DFT results

hexagonal YInO3 in P63cm by r2SCAN+rVV10 → ΔE_f -2.92 eV atom⁻¹
LaYCu2O4 in P-3m1 by DFT (PBEsol) → ΔE_f -2.33 eV atom⁻¹
ordered Cd0.8Hg0.2Te in I-4m2 by rev-vdW-DF2 (remark: doubtful: it includes the strain energy of another functional's geometry) → ΔE_f -0.32 eV atom⁻¹
Mn2AgAl3 in P4/mmm by HSE06 hybrid DFT (remark: doubtful: it includes the strain energy of another functional's geometry) → ΔE_f -0.07 eV atom⁻¹
Cs2Te3 in Immm by r2SCAN meta-GGA → ΔE_f -0.91 eV atom⁻¹
Ti2PtAl3 in P63/mmc by BLYP (remark: doubtful) → ΔE_f -0.68 eV atom⁻¹
Au3In2Bi2 in C2/m by optB88-vdW (remark: doubtful: it includes the strain energy of another functional's geometry) → ΔE_f 0.03 eV atom⁻¹
MgV2O2F8 in C2/m by r2SCAN+D3(BJ) → ΔE_f -3.10 eV atom⁻¹
ordered BaGaAlSe2.5S1.5 in P1 by PBEsol+D3 (remark: doubtful: it includes the strain energy of another functional's geometry) → ΔE_f -1.26 eV atom⁻¹
Mg3Zn5CdSe9 in P31m by DFT (PBEsol) → ΔE_f -0.82 eV atom⁻¹
ZrInTe in I4/mmm by r2SCAN+SOC (remark: doubtful: it includes the strain energy of another functional's geometry) → ΔE_f -0.69 eV atom⁻¹
Zr2TiSe3Te3 in Cm, sheet, 1L by r2SCAN+D3(BJ) → ΔE_f -1.12 eV atom⁻¹